crystal; system; functional; d(Pt–O_ligand) [Å]; Pt–O(hydroxo) bond length [Å]; shortest Pt–O_w bond distance [Å]; maximum Pt–O distance to coordinated water [Å]
[Pt(NO₃)(OH)(H₂O)₂]⁰(aq); "square planar, singlet, ligand bound by 1 O; ligand, in any protonation state: nitrate"; B3LYP-D4/C-PCM with no outer waters; 2.021; 1.979; 2.059; 2.106